| compound | case | theory | remark | defect transition level (+2/+1) above EV of GaAs [eV] |
|---|---|---|---|---|
| O vacancy in the interfacial region between Al2O3 and the Ga-terminated GaAs(001) substrate | 1.3 Å into the amorphous Al2O3 from interface 2, the lower cation-terminated (001) face of GaAs against Al2O3, at a site bonded to 2 Al + 1 Ga | TASK | one site in one model; not converged with the cell's size; a lower structure may be missing; the same calculation in HSE06 missed its lab check | 0.41 |